First-principles data

formula  space group  functional  ρλ along the worst axis [×10⁻¹⁶ Ω m²]
Nb1 Pd8 Zn2  C2/m, No. 12  r²SCAN  20.6